DFT results

compound & case & method & remark & energy of adsorption before reaction, with negative values for bound states [eV] & energy of reaction between isolated reactants and isolated products [eV] & pre-desorption reaction energy, from separated reactants to adsorbed products [eV] & energy of desorption of the gaseous product [eV] \\
\hline
α-cristobalite SiO2(101) surface with a single-silanol density of 4.9 nm⁻² & reaction O-WF5* + H2 → O-WHF4* + HF (co-reactant's ligand exchange; following O-H* + WF6 → O-WF5* + HF; the grafted W is bonded to one O of the surface), 1.63 nm² surface cell & r²SCAN+rVV10 & not checked against measurements & -0.08 & 1.53 & 0.96 & 0.57 \\